Simulation summary

Within r2SCAN meta-GGA, Fe on Co's site in fluorite-type CoSi2 (space group Fm-3m) (remark: not checked against measurements) is found to have a triply degenerate eigenvalue of the elastic dipole tensor (> 0 for dilatation of the crystal) of 0.9 eV. Within r2SCAN on HSE06 geometries, C_O in monoclinic ZrO₂ (charge +1, spin 1/2, on the O site with 3 Zr at a mean 2.09 Å, about C1 symmetry, nucleus: Zr with 6 O at 2.08 to 2.26 Å and 1 C at 2.29 Å, 2.29 Å from the atom with the most spin) (remark: this charge is never the stable one; the isotropic part lacks core polarization; in a test radical the isotropic part was over 25% off the all-electron value) is found to have an anisotropic component (A∥ − A_iso)/2 of the ⁹¹Zr hyperfine tensor of -1.51 MHz. Within r2SCAN meta-GGA, an N dangling bond (backed by two Si) with O in place of the N near the interface of nitrided SiO2 on Si(001) (2.0 Å into the amorphous SiO2 from interface 2) (remark: one site in one model; not checked against measurements) is found to have a passivation reaction energy (negative if exothermic) exchanging atoms with O2 molecules and N2 molecules (Fermi level at mid-gap of Si) of -4.31 eV. Cl substituting for Ti at the metastable form of the coincidence interface of C54 TiSi2(001) with N-terminated wurtzite AlN(000-1) (substituting for Ti 1.1 Å from the interface plane, one solute atom per 0.79 nm², matched at 4:9 surface cells, rotated by 0.1°, AlN strained by 2.5% and 1.9%, with a the shortest axis and c the longest) was studied in r2SCAN meta-GGA (remark: not checked against measurements; an idealized interface, with no sites tried inside the AlN; the clean interface may be only metastable), where its energy of the segregated solute minus that of the solute on a substitutional site in bulk TiSi₂ equals -4.25 eV.